r²SCAN+rVV10 with HSE06 band edges gives Sr3Ti2O7 (001) with an Ir2P (100) overlayer (remark: this method failed a lab check: a barrier's change between two metals on one substrate) an electron barrier of 0.0136 eV and a hole barrier of 3.44 eV.

DFT-r2SCAN predicts that MgSi/a-HfO2 (remark: a learned potential made the glass; this method failed a lab check: effective work function on HfO₂) has an effective work function of 3.44 eV.

r²SCAN+rVV10 predicts that the (1 1 -1) surface plane of SrGeS3 (P21/c, monoclinic) (remark: perhaps lowered by a distortion) has a surface energy of 0.55 J/m².

DFT-r2SCAN gives ZrNiGa (P-62m) a bulk modulus of 154 GPa.

r²SCAN+rVV10 gives P42/mnm SnO2(100) on I-42d CuInSe2(110) a work of separation of 0.691 J/m², a shortest distance across of 2.00 Å and an interface dipole of 1.18 eV.

r²SCAN+rVV10 with HSE06 band edges predicts that RbHoSe2 (0001)/rhombohedral Al2O3 (0001), fit 2 (remark: 4f levels left out) has a valence offset (film less substrate) of 4.61 eV and a conduction offset (film less substrate) of -1.02 eV.

r²SCAN+rVV10 predicts that BiInO3 (010)/Ba2BiSbO6 (11-20) has a work of separation of 1.86 J/m², a shortest distance across of 2.00 Å and an interface dipole of 0.271 eV.

r²SCAN+rVV10 predicts that LaCuO2 (01-12)/GaAs (110), fit 2 has a work of separation of 0.650 J/m², a shortest distance across of 1.91 Å and an interface dipole of -1.00 eV.

r²SCAN+rVV10 gives LaCu2 (10-11)/SmSI (0001) a shortest distance across of 3.22 Å and an interface dipole of -0.532 eV.

r²SCAN with HSE06 band edges predicts that V3Ge on SiGe(001) has an electron barrier of 0.617 eV and a hole barrier of 0.417 eV.

r²SCAN+rVV10 predicts that Cs2SnCl6 (110)/InP (110) has a work of separation of 0.359 J/m², a shortest distance across of 2.10 Å and an interface dipole of 0.143 eV.

r²SCAN+rVV10 with HSE06 band edges gives I4/mmm Sr3Ti2O7(001) on P63/mmc WSe2(0001) a valence offset (film less substrate) of -0.130 eV and a conduction offset (film less substrate) of 1.91 eV.